DFT results

According to rigid-ion Morse (force field), alpha-cristobalite SiO2 (P41212) has a structural energy difference relative to the C2221 form of -5.05 meV atom⁻¹.